Calculated properties

Formula, System, Theory, Remark, Stable charge across the gap of Si [e]
oxygen vacancy near the interface of silicon (110) with SiO2, "0.6 Å deep in the a-SiO2 layer measured from interface 2, bonded to 2 Si", r2SCAN, one site in one model; shallow levels aren't counted, 0.00